First-principles data

According to HISS, interstitial H near the interface of SiO2 on 4H-SiC(11-20) (6.8 Å into the 4H-SiC from interface 1, bonded to 1 C + 1 Si at charge +1, bonded to 4 Si at charge -1) (remark: one site in one model; a metastable level in HSE06; the same calculation in HSE06 missed its lab check) has an E$_t$ − E$_v$ (+1/0), 4H-SiC of 2.80 eV.